Simulation summary

crystal; space group; system; theory; remark; result
MnCaAsH; P4/nmm, no. 129; neutral H-site vacancy, 32-atom cell; HSE06; -; "density of electronic states g(E) within roughly 0.4 eV on either side of the Fermi level 0.168 states/eV per atom; spin polarisation near the Fermi level -29.70 %; net magnetic moment of the simulation cell (spin only) 38.27 μ_B; maximum local spin moment 4.430 μ_B"
Al2CuRh3; P4/mmm, no. 123; Si atom occupying an Al lattice site, 1 in 8; r2SCAN+SOC; -; density of electronic states g(E) within roughly 0.4 eV on either side of the Fermi level 0.474 states/eV per atom
Ga2Mg; I4/mmm, no. 139; Al atom occupying a Mg lattice site, 1 in 9; HSE06; doubtful; density of electronic states g(E) within roughly 0.4 eV on either side of the Fermi level 0.351 states/eV per atom
SnAuNiSb; P3m1, no. 156; Cd atom occupying a Sn lattice site, 1 in 9; r2SCAN+rVV10; -; density of electronic states g(E) within roughly 0.4 eV on either side of the Fermi level 0.418 states/eV per atom
Al3PdCaSr2Ge2; Amm2, no. 38; -; PBEsol; -; "density of electronic states g(E) within roughly 0.4 eV on either side of the Fermi level 0.414 states/eV per atom; G_Hill 41.51 GPa; polycrystalline Young's modulus (Hill) 102.0 GPa; largest normal-mode wavenumber at the simulation cell's Brillouin-zone center 302.4 cm-1; mixing energy relative to Ca3PdAl3Ge2 and Sr3PdAl3Ge2 in the P-62m structure 3.914 meV atom⁻¹; Voigt-Reuss-Hill Poisson ratio ν_VRH 0.229"
Hf3BaN4; P6_3/mmc, no. 194; Bi atom occupying a Hf lattice site (site 2 of 2), 1 in 18; r2SCAN; -; density of electronic states g(E) within roughly 0.4 eV on either side of the Fermi level 0.256 states/eV per atom
CuCoRu2; P-6m2, no. 187; neutral Ru on the Cu site, 36-atom cell; PBEsol; -; "density of electronic states g(E) within roughly 0.4 eV on either side of the Fermi level 1.097 states/eV per atom; spin polarisation near the Fermi level 11.96 %; maximum local spin moment 1.296 μ_B"
RhMnNb6; Pm-3, no. 200; Ir atom occupying a Rh lattice site, 1 in 4; HSEsol; -; density of electronic states g(E) within roughly 0.4 eV on either side of the Fermi level 0.566 states/eV per atom